Calculated properties

## WVCN (space group P3m1, #156), in the NbWCN lattice
r²SCAN results
density of states N(E) averaged over approximately EF ± 0.2 eV: 0.639 states/eV per atom